Computed values

r²SCAN predicts that the intermetallic Zr$_{2}$Nb$_{4}$Fe$_{7}$(10$\bar{1}$7) surface (space group R$\bar{3}$m) has a γ$_{surf}$ of 2.59 J m-2.